Formula & Symmetry & Case & Theory & Remark & Result \\
\hline
monoclinic HfO2 & P21/c & Mg on Hf's site next to Y on Hf's site, charge -1 & DFT (r2SCAN) & - & Bader charge of O (one atom 3.0 Å from the defect's centre) -1.37 e; Bader charge of O (mean over 2 atoms 3.1 Å from the defect's centre) -1.34 e; Bader charge of O (one atom 3.2 Å from the defect's centre) -1.32 e; Bader charge of O (one atom 3.8 Å from the defect's centre) -1.38 e; Bader charge of O (one atom 3.9 Å from the defect's centre) -1.36 e; Bader charge of Hf (one atom 4.4 Å from the defect's centre) 2.64 e \\
HfZrO4 & Pc & La on Hf's site next to Mg on Hf's site, polar orthorhombic phase, Hf and Zr in alternate (001) planes, charge -1, atom: O with 1 O at 1.51 Å, 1 Hf at 2.18 Å, 1 Mg at 2.23 Å and 1 Zr at 2.38 Å, 2.2 Å from the defect & DFT (r2SCAN) & - & Bader charge of O (ground state) -0.78 e; change in the Bader charge of O (from the perfect crystal) 0.54 e \\
hydroxylated α-Al2O3(0001), with 5.1 terminal OH and 5.1 bridging OH per nm² & - & surface O atom (bonded to 3 Al; accepting an H bond from O; 2.3 Å below the adsorbate-free surface's top heavy atom) beside intact adsorbed EtOH, coverage 0.73 per nm² & r²SCAN on r²SCAN+rVV10 geometries & a bond of the surface opens & Bader charge of O (ground state) -1.63 e; Bader charge of O (with the core hole, counting its charge) -0.94 e \\
MgO & Fm-3m & Ag on Mg's site, charge -1 & DFT (r2SCAN) & - & Bader charge of O (mean over 6 atoms 2.3 Å from the defect's centre) -1.60 e; Bader charge of Mg (mean over 9 atoms 3.0 Å from the defect's centre) 1.67 e; Bader charge of Mg (mean over 2 atoms 4.3 Å from the defect's centre) 1.66 e \\
bare hexagonal La2O3(0001) & - & surface O atom (bonded to 3 La, and to C of the adsorbate; 0.5 Å above the adsorbate-free surface's top heavy atom) beside intact adsorbed acetic acid, coverage 0.83 per nm² & r²SCAN on r²SCAN+rVV10 geometries & at best metastable, as a reacted form is lower; a little less sure, as it converged slowly & Bader charge of O (with the core hole, counting its charge) -0.77 e \\
cubic Y2O3 & - & (Hf_{Y}–V_{Y}) defect complex, charge -2, on the Y site with 6 O at 2.28 Å and the Y site with 6 O at 2.25 to 2.33 Å, atom: O with 1 Hf at 2.07 Å, 2 Y at 2.18 to 2.19 Å and 1 O at 2.69 Å, 2.1 Å from the defect & DFT (r2SCAN) & - & Bader charge of O (ground state) -1.39 e; change in the Bader charge of O (from the perfect crystal) 0.08 e \\